crystal	space group	case	functional	result	measured
Sr2Zn4GeSi3	P-4m2, #115	(001)-plane biaxial strain: +2%	r²SCAN	lattice parameter along the a axis 4.387 Å; lattice parameter c 10.37 Å; D_calc 4.939 g/cm³; mean nearest-neighbour (NN) spacing 2.676 Å; d_min(Ge–first shell) 2.598 Å; longest center-to-vertex distance in the Ge coordination polyhedron 2.598 Å	-
pyrite-type SnO2	Pa-3	-	r²SCAN	lattice parameter along the a axis 5.109 Å; D_calc 7.506 g/cm³; mean nearest-neighbour (NN) spacing 2.087 Å	SnO2 (cassiterite, P42/mnm): density 6.95 g/cm³ (single crystal)